Computed values

1. CoSi2 in Fm-3m, brittle cleavage along a (111) sheet of O solutes occupying Si lattice sites, fluorite-type structure, 2.05 O per nm² or 1 per 4 primitive cells of the plane, neutral cell, cut between atomic planes 1.53 Å apart, with Si outermost on both sides: r2SCAN meta-GGA (remark: not checked against measurements; r2SCAN probably overstates the clean faces' magnetism) change in relaxed cleavage energy per oxygen atom (energy of segregation from the crystal to the cleaved surface, negative means embrittlement) -1.69 eV, relative change in relaxed cleavage energy compared with the pristine crystal -16.5 %, Griffith work of fracture after relaxation (both fracture surfaces together) 2.81 J m⁻²